Simulation summary

Ta$_{3}$Nb$_{8}$Pt$_{2}$ (space group P$\bar{1}$) by DFT (r2SCAN) → zz component of the Pt electric-field-gradient tensor in its principal axis system 3.55 ×10²¹ V/m², EFG asymmetry (Pt) 0.80
UIrGe (space group Pnma) by DFT (r2SCAN) → zz component of the Ir electric-field-gradient tensor in its principal axis system 21.5 ×10²¹ V/m², EFG asymmetry (Ir) 0.35, magnitude of e²qQ/h at the Ir site 424 MHz, highest ν$_{NQR}$(Ir) 216 MHz